CuPt9Co2 (P4/mmm, no. 123) was studied in r2SCAN, where its single-crystal elastic constant C11 equals 334 GPa, its single-crystal elastic constant C12 equals 197 GPa, its single-crystal elastic constant C13 equals 198 GPa, its single-crystal elastic constant C33 equals 333 GPa, its single-crystal elastic constant C44 equals 109 GPa and its single-crystal elastic constant C66 equals 113 GPa.
Within r2SCAN+rVV10, AuCsTe3 (C2/c, no. 15) is found to have a single-crystal elastic constant C44 of 5.1 GPa, a single-crystal elastic constant C55 of 13.2 GPa, a single-crystal elastic constant C66 of 10.1 GPa, a single-crystal elastic constant C15 of -5.9 GPa, a single-crystal elastic constant C25 of 4.3 GPa and a single-crystal elastic constant C35 of -7.9 GPa.